Computed values

hexagonal La<sub>2</sub>O<sub>3</sub> (P-3m1, no. 164), complex formed by an iron atom occupying a lanthanum lattice site and a lanthanum-site vacancy, in the lowest form on its migration path
functional: HSE06
remark: a rival form or path lies close; the supercell may bias an open shell's anisotropy; not checked against measurements
lowest principal value of the elastic dipole (positive if it expands the crystal) (charge -3, Fermi level at the valence band top): -3.8 eV
middle principal value of the elastic dipole (positive if it expands the crystal) (charge -3, Fermi level at the valence band top): 0.5 eV
highest principal value of the elastic dipole (positive if it expands the crystal) (charge -3, Fermi level at the valence band top): 3.4 eV